Calculated properties

1. bare Pt(111) surface, one impact of a neutral 6.8 eV Xe atom, incident at 30° from the normal, on a line that passes 1.38 Å from Pt at the top and 1.86 Å from Pt at the top, slab at 0 K, at the moment of the greatest force on the projectile: r2SCAN molecular dynamics (remark: one trajectory, not a mean) force acting on the projectile 12.6 eV/Å, r_NN(projectile–Pt) 2.14 Å, height of the topmost host atom minus that of the projectile -1.92 Å, projectile kinetic energy E_k 2.96 eV